formula	symmetry	theory	result
AuGaGe	F-43m, no. 216	r2SCAN	electrons per atom (filled shells, Ge 4s) 1.6; band centre from the Fermi level (filled shells, Ge 4s) -8.35 eV; electrons per atom (filled shells, Ge 4p) 2.6; band centre from the Fermi level (filled shells, Ge 4p) -3.93 eV
LiRhGa5	P4/mmm	r2SCAN	electrons per atom (filled shells, Rh 4d) 8.4; band centre from the Fermi level (filled shells, Rh 4d) -3.04 eV; electrons per atom (filled shells, Ga 4s) 1.1; band centre from the Fermi level (filled shells, Ga 4s) -6.52 eV; electrons per atom (filled shells, Ga 4p) 2.0; band centre from the Fermi level (filled shells, Ga 4p) -3.88 eV
SrZnSb2	Pnma, no. 62	r2SCAN+rVV10	electrons per atom (filled shells, Zn 3d) 10; band centre from the Fermi level (filled shells, Zn 3d) -7.90 eV; electrons per atom (filled shells, Sb 5s) 1.8; band centre from the Fermi level (filled shells, Sb 5s) -9.33 eV; electrons per atom (filled shells, Sb 5p) 4.2; band centre from the Fermi level (filled shells, Sb 5p) -2.64 eV
Ni3Cu	P-6m2, no. 187	r2SCAN	electrons per atom (filled shells, Ni 3d) 8.8; band centre from the Fermi level (filled shells, Ni 3d) -2.23 eV; electrons per atom (filled shells, Cu 3d) 9.8; band centre from the Fermi level (filled shells, Cu 3d) -2.99 eV
InZr5S8	C2/m	r2SCAN	electrons per atom (filled shells, In 5s) 1.8; band centre from the Fermi level (filled shells, In 5s) -4.39 eV; electrons per atom (filled shells, In 5p) 0.8; electrons per atom (filled shells, Zr 4d) 2.9; electrons per atom (filled shells, S 3p) 4.6; band centre from the Fermi level (filled shells, S 3p) -4.28 eV
Ag3OF	P21/c, no. 14	r2SCAN	electrons per atom (filled shells, Ag 4d) 9.8; band centre from the valence band top (filled shells, Ag 4d) -3.06 eV; electrons per atom (filled shells, O 2p) 5.0; band centre from the valence band top (filled shells, O 2p) -3.32 eV; electrons per atom (filled shells, F 2p) 5.7; band centre from the valence band top (filled shells, F 2p) -3.84 eV
LuAg(SO4)2	P21/m, no. 11	r2SCAN	electrons per atom (filled shells, Ag 4d) 9.9; band centre from the valence band top (filled shells, Ag 4d) -1.06 eV; electrons per atom (filled shells, Lu 5d) 1.2; band centre from the valence band top (filled shells, Lu 5d) -5.59 eV; electrons per atom (filled shells, Lu 4f) 14; band centre from the valence band top (filled shells, Lu 4f) -3.45 eV
La6Co2Pt	P-31m, no. 162	r2SCAN+rVV10	electrons per atom (filled shells, La 5d) 2.2; band centre from the Fermi level (filled shells, La 5d) -1.68 eV; electrons per atom (filled shells, La 4f) 0.2; band centre from the Fermi level (filled shells, La 4f) -1.67 eV; electrons per atom (filled shells, Co 3d) 8.0; band centre from the Fermi level (filled shells, Co 3d) -1.75 eV
KNiAsCl6	P312, no. 149	r2SCAN+U+rVV10	electrons per atom (filled shells, As 4p) 2.2; electrons per atom (filled shells, Cl 3p) 5.5; band centre from the valence band top (filled shells, Cl 3p) -2.21 eV
Sr6Ag2S	P21/c	r2SCAN	electrons per atom (filled shells, Ag 4d) 9.9; band centre from the Fermi level (filled shells, Ag 4d) -4.91 eV; electrons per atom (filled shells, S 3p) 5.5; band centre from the Fermi level (filled shells, S 3p) -4.23 eV
Cs2TlTiCl6	P-1, no. 2	r2SCAN+U+rVV10	electrons per atom (filled shells, Cs 5p) 6.0; band centre from the valence band top (filled shells, Cs 5p) -7.81 eV; electrons per atom (filled shells, Tl 6s) 1.9; band centre from the valence band top (filled shells, Tl 6s) -3.88 eV; electrons per atom (filled shells, Tl 6p) 0.8; electrons per atom (filled shells, Ti 3d) 2.4
V3C2	P21/m	r2SCAN	electrons per atom (filled shells, V 3d) 3.9; band centre from the Fermi level (filled shells, V 3d) -2.83 eV; electrons per atom (filled shells, C 2p) 3.3; band centre from the Fermi level (filled shells, C 2p) -4.67 eV
Ca2RhPd3As4	P-4m2, no. 115	r2SCAN	electrons per atom (filled shells, As 4p) 3.8; band centre from the Fermi level (filled shells, As 4p) -3.96 eV
MoSi2O6	C2/c, no. 15	r2SCAN+U	electrons per atom (filled shells, Mo 4d) 3.7; band centre from the valence band top (filled shells, Mo 4d) -3.99 eV; electrons per atom (filled shells, Si 3p) 0.9; band centre from the valence band top (filled shells, Si 3p) -6.06 eV; electrons per atom (filled shells, O 2p) 5.1; band centre from the valence band top (filled shells, O 2p) -4.35 eV
La5AgZn4	P4/mmm	r2SCAN	electrons per atom (filled shells, La 5d) 2.6; band centre from the Fermi level (filled shells, La 5d) -1.55 eV; electrons per atom (filled shells, La 4f) 0.2; band centre from the Fermi level (filled shells, La 4f) -1.02 eV; electrons per atom (filled shells, Ag 4d) 9.7; band centre from the Fermi level (filled shells, Ag 4d) -5.04 eV
CrRh2Se4	C2/m, no. 12	r2SCAN	electrons per atom (filled shells, Cr 3d) 4.8; band centre from the Fermi level (filled shells, Cr 3d) -2.55 eV; electrons per atom (filled shells, Rh 4d) 8.0; band centre from the Fermi level (filled shells, Rh 4d) -3.06 eV; electrons per atom (filled shells, Se 4p) 4.4; band centre from the Fermi level (filled shells, Se 4p) -4.24 eV
Ti2Co3Ga	P-3m1, no. 164	r2SCAN	electrons per atom (filled shells, Ga 4p) 2.8; band centre from the Fermi level (filled shells, Ga 4p) -3.49 eV
Na2TbWO4(PO4)	Ibca, no. 73	r2SCAN	electrons per atom (filled shells, O 2p) 4.9; band centre from the valence band top (filled shells, O 2p) -1.87 eV
TlSr2RuO6	C2/m, no. 12	r2SCAN	electrons per atom (filled shells, O 2p) 5.0; band centre from the valence band top (filled shells, O 2p) -2.52 eV
Li2Ag2Cl5	Ima2, no. 46	r2SCAN	electrons per atom (filled shells, Ag 4d) 9.7; band centre from the Fermi level (filled shells, Ag 4d) -2.41 eV; electrons per atom (filled shells, Cl 3p) 5.6; band centre from the Fermi level (filled shells, Cl 3p) -2.37 eV
Rb2(H3PO4)(SeO4)	Pc	r2SCAN	electrons per atom (filled shells, Se 4p) 1.4; band centre from the valence band top (filled shells, Se 4p) -4.70 eV; electrons per atom (filled shells, O 2p) 5.0; band centre from the valence band top (filled shells, O 2p) -2.28 eV
C12H20N12Na2NiO18	P-1, no. 2	r2SCAN+rVV10	electrons per atom (filled shells, Ni 3d) 8.5; band centre from the valence band top (filled shells, Ni 3d) -0.95 eV; electrons per atom (filled shells, C 2p) 1.5; band centre from the valence band top (filled shells, C 2p) -7.64 eV; electrons per atom (filled shells, O 2p) 4.8; band centre from the valence band top (filled shells, O 2p) -4.70 eV
Sc3PdN	Pm-3m	r2SCAN	electrons per atom (filled shells, Sc 3d) 1.7; band centre from the Fermi level (filled shells, Sc 3d) -2.10 eV; electrons per atom (filled shells, Pd 4d) 9.3; band centre from the Fermi level (filled shells, Pd 4d) -2.97 eV; electrons per atom (filled shells, N 2p) 4.3; band centre from the Fermi level (filled shells, N 2p) -4.38 eV
Rb3Y2AcTe6	C2/m, no. 12	r2SCAN+rVV10	electrons per atom (filled shells, Rb 4p) 6.0; band centre from the valence band top (filled shells, Rb 4p) -10.96 eV; electrons per atom (filled shells, Y 4d) 1.7; electrons per atom (filled shells, Ac 6d) 1.9; electrons per atom (filled shells, Ac 5f) 0.4; band centre from the valence band top (filled shells, Ac 5f) -2.26 eV
HgCd2PuO6	P1	r2SCAN+U	electrons per atom (filled shells, Hg 5d) 9.8; band centre from the valence band top (filled shells, Hg 5d) -5.67 eV; electrons per atom (filled shells, Cd 4d) 9.9; band centre from the valence band top (filled shells, Cd 4d) -7.21 eV; electrons per atom (filled shells, Pu 6d) 1.7; band centre from the valence band top (filled shells, Pu 6d) -3.97 eV
TlGa2NpBr6	P21/c, no. 14	r2SCAN+U	electrons per atom (filled shells, Np 6d) 1.7; electrons per atom (filled shells, Np 5f) 4.2; band centre from the valence band top (filled shells, Np 5f) -0.41 eV; electrons per atom (filled shells, Br 4p) 5.3; band centre from the valence band top (filled shells, Br 4p) -2.49 eV
C11H16Cl2HgN4	P-1, no. 2	r2SCAN+rVV10	electrons per atom (filled shells, N 2p) 3.2; band centre from the valence band top (filled shells, N 2p) -4.42 eV; electrons per atom (filled shells, H 1s) 0.7; band centre from the valence band top (filled shells, H 1s) -4.73 eV; electrons per atom (filled shells, Hg 5d) 10; band centre from the valence band top (filled shells, Hg 5d) -5.07 eV
MnIn2HfO6	R3	r2SCAN+U	electrons per atom (filled shells, Mn 3d) 5.2; band centre from the valence band top (filled shells, Mn 3d) -2.07 eV; electrons per atom (filled shells, In 5s) 0.5; band centre from the valence band top (filled shells, In 5s) -5.89 eV; electrons per atom (filled shells, In 5p) 0.7; band centre from the valence band top (filled shells, In 5p) -4.24 eV
CdZnGa4S8	P-4, no. 81	r2SCAN	electrons per atom (filled shells, Cd 4d) 10; band centre from the valence band top (filled shells, Cd 4d) -7.49 eV; electrons per atom (filled shells, Zn 3d) 10; band centre from the valence band top (filled shells, Zn 3d) -5.93 eV; electrons per atom (filled shells, Ga 4s) 1.0; band centre from the valence band top (filled shells, Ga 4s) -7.33 eV
Hf3Rh2Ir	P-3m1, no. 164	r2SCAN	electrons per atom (filled shells, Hf 5d) 2.9; band centre from the Fermi level (filled shells, Hf 5d) -3.47 eV; electrons per atom (filled shells, Rh 4d) 8.3; band centre from the Fermi level (filled shells, Rh 4d) -3.35 eV; electrons per atom (filled shells, Ir 5d) 7.9; band centre from the Fermi level (filled shells, Ir 5d) -3.83 eV
NbFeNi	Imma, no. 74	r2SCAN	electrons per atom (filled shells, Nb 4d) 4.4; band centre from the Fermi level (filled shells, Nb 4d) -2.36 eV; electrons per atom (filled shells, Fe 3d) 6.7; band centre from the Fermi level (filled shells, Fe 3d) -2.90 eV; electrons per atom (filled shells, Ni 3d) 8.8; band centre from the Fermi level (filled shells, Ni 3d) -2.47 eV
LaTiSb3	Pbcm, no. 57	r2SCAN+rVV10	electrons per atom (filled shells, La 5d) 2.2; electrons per atom (filled shells, La 4f) 0.2; band centre from the Fermi level (filled shells, La 4f) -1.69 eV; electrons per atom (filled shells, Ti 3d) 2.9; band centre from the Fermi level (filled shells, Ti 3d) -1.69 eV; electrons per atom (filled shells, Sb 5s) 1.6